First-principles data

crystal, symmetry, method, result
Gd4Ti3O12, P2_1/c, DFT (r2SCAN), computed band gap 2.94 eV
LuCuO2, R-3m, optB86b-vdW, density 7.69 g/cm³; energy above competing phases 21 meV/atom
Na20Ag3CuGe8Se28, P2, HSEsol, formation energy -0.84 eV/atom
NaSnP, R3m, r²SCAN+rVV10, magnetic moment 0.00 μB/atom